{"compound": "Fe₃O₆V", "space_group": "P-1", "method": "r2SCAN+U", "max. atomic moment [Bohr magnetons]": 3.92, "volume magnetization μ0M [T]": 0.00, "min(E_non-FM) − EFM [meV per magnetic atom]": -198}
{"compound": "Mn2ScWO6", "space_group": "P1", "method": "r2SCAN+U", "max. atomic moment [Bohr magnetons]": 4.14, "volume magnetization μ0M [T]": 0.00, "min(E_non-FM) − EFM [meV per magnetic atom]": -33}